Calculated properties

Crystal; Space group; Case; Theory; Remark; Surface energy [J/m²]
triclinic KGeTe₃; No. 2; (001)-oriented surface, 13.0 Å thick; PET-OMat-S (machine-learned potential); -; 0.17
Nb6WMo5; Immm; (001) surface, 20.3 Å film; BEEF-vdW; doubtful: it includes the strain energy of another functional's geometry; 2.66